1. Li3Ba2NbN4 (lithium barium niobium nitride) (#9): r²SCAN with the gap of HSE06, with independent particles highest principal refractive index at 450 nm 2.61
2. GaInMgTe2Se2 (#5): r²SCAN+rVV10 net magnetic moment 0.00 μB/atom
3. nickel digermanide (#225): r2SCAN meta-GGA spin polarisation of the current, negative for the minority spin 0.00 %, lowest plasma frequency of any direction 6.59 eV, highest plasma frequency of any direction 6.59 eV, resistivity times mean free path 10.3 10⁻¹⁶ Ω m², resistivity times mean free path, along the best axis 10.3 10⁻¹⁶ Ω m², resistivity times mean free path, along the worst axis 10.3 10⁻¹⁶ Ω m²
4. Na3CaSi8 (sodium calcium silicide) (#115): r²SCAN, from the optical spectrum plasma energy of the free electrons 4.28 eV
5. AsS2 (#164): rev-vdW-DF2 net magnetic moment 0.00 μB/atom
6. CdHg2Cs2GeTe6 (#15), temperature: 300: Boltzmann equation in PET-MAD, on a structure that the potential relaxed and DFT didn't mean width of the phonons, as a share of their frequency, at 300 K by the Boltzmann equation in a learned potential 8.70 %
7. Ag3Ge5As2P4 (#121): Meep, on r²SCAN with the gap of HSE06 wire-grid extinction ratio at 365 nm 63.4 dB, wire-grid transmittance at 365 nm 58 %
8. AlAgK2SbAs (#12): r2SCAN meta-GGA density 4.09 g/cm³, energy above competing phases 39 meV/atom, cohesive energy 2.78 eV/atom
9. CsHo2Te3 (cesium holmium telluride) (#160): r2SCAN meta-GGA volume 35.3 Å³/atom
10. InMoN2 (indium molybdenum nitride) (#156), spin-orbit: if heavy: isotropic Eliashberg theory in r²SCAN superconducting temperature by isotropic Eliashberg theory in r2SCAN, with any correction for spin-orbit coupling 6.9 K
11. ZrO4Se (#11): r²SCAN+D4 bulk modulus 98 GPa
12. InAsSe3 (#62): r²SCAN+rVV10 formation energy -0.38 eV/atom